| Formula | Space group | Case | Method | Remark | (112̄0) out-of-plane strain [%] |
|---|---|---|---|---|---|
| NiCoMn₂Sb₂ | R3m, rhombohedral | +0.8% biaxial strain in the (11-20) plane | PBE | - | -0.681 |
| Al₄InCuS₈ | R3m, rhombohedral | -0.5% biaxial strain in the (11-20) plane | PBE | - | 0.363 |
| Al₃AsSb₂ | P3m1, trigonal | +3% biaxial strain in the (11-20) plane | PBE | - | -1.571 |
| Ti₈C₅ | R3̄m, rhombohedral | +1% biaxial strain in the (11-20) plane | PBEsol | - | -0.471 |
| SnGe₅N₈ | R3̄m, rhombohedral | -2.4% biaxial strain in the (11-20) plane | r2SCAN | - | 1.246 |
| Ba2ZrVS6 | P-3m1 | +0.75% biaxial strain in the (11-20) plane | PBE | - | -0.428 |
| CaMnN2 | P63/mmc | +1.5% biaxial strain in the (11-20) plane | PBE | - | -0.777 |
| GaIn₄P₃Sb₂ | R3m, rhombohedral | -4.5% biaxial strain in the (11-20) plane | PBEsol | - | 4.102 |
| LaB₂ | P6/mmm, hexagonal | -1.5% biaxial strain in the (11-20) plane | PBEsol | - | 0.926 |
| Ti₂CO | R3̄m, rhombohedral | +1% biaxial strain in the (11-20) plane | PBEsol | - | -0.617 |
| IrRu₃ | P3̄m1, trigonal | +2% biaxial strain in the (11-20) plane | r2SCAN | - | -1.116 |
| CaCu5 | P6/mmm | +1% biaxial strain in the (11-20) plane | PBEsol | doubtful | -1.121 |
| Mn2NiS2Se | P3m1 | -2% biaxial strain in the (11-20) plane | PBEsol | - | 1.565 |
| aluminum nitride | - | +2.4% biaxial strain in the (11-20) plane | PBEsol | - | -1.327 |
| NbTaC₂ | P6̄m2, hexagonal | -2.4% biaxial strain in the (11-20) plane | PBE | - | 1.562 |
| SnGe | P6₃mc, hexagonal | +2.4% biaxial strain in the (11-20) plane | PBE | - | -1.267 |
| CsTe₂O₆ | R3̄m, rhombohedral | -1% biaxial strain in the (11-20) plane | PBEsol | doubtful: the cells may differ in a second way, such as a distortion that only some of them made, so their differences needn't come from the stated change | 1.211 |
| GaInN₂ | P3m1, trigonal | -1.5% biaxial strain in the (11-20) plane | PBEsol | - | 1.300 |
| NiFeTe₂ | P3̄m1, trigonal | -1.2% biaxial strain in the (11-20) plane | PBEsol | - | 1.069 |
| NaNbS2 | P63/mmc | -1.5% biaxial strain in the (11-20) plane | PBEsol | - | 0.869 |
| Ti2Co2NiSi4 | P3m1 | +1.5% biaxial strain in the (11-20) plane | PBEsol | - | -1.478 |
| HgAg₅SbO₆ | P3̄1c, trigonal | -1.2% biaxial strain in the (11-20) plane | PBE | - | 1.590 |
| magnesium antimonide | P3̄m1, trigonal | +0.5% biaxial strain in the (11-20) plane | r2SCAN | - | -0.367 |
| hcp magnesium | - | -2.4% biaxial strain in the (11-20) plane | PBEsol | - | 1.738 |